Computed values

crystal  space group  theory  incompressibility [GPa]
Zn4SSe2Te  Amm2, No. 38  r²SCAN  63
MgZrNi2Bi2  I-42d, No. 122  PET-OMat-S (machine-learned potential)  89
InBiS2  C2/m, No. 12  SevenNet-l3i5 (machine-learned potential)  50
In3Al2GaSb6  P31m  PBEsol  47
V3Cr  Immm, No. 71  PET-OMat-S (machine-learned potential)  187
MgHf5Ir6  Immm  PET-OMat-S (machine-learned potential)  187
Cu3AlIn2Se6  C2, No. 5  r2SCAN+D3(BJ)  30
La2Pd3AgP4  P-4m2  PBEsol  131
BaSrPt2In4  P-1, No. 2  SevenNet-l3i5 (machine-learned potential)  39
Fe5Ge  P-3m1  PBEsol  204
Cd2HgZn3Te6  P31m, No. 157  r²SCAN  44
CuPt7Au  Imm2, No. 44  EAM (force field)  260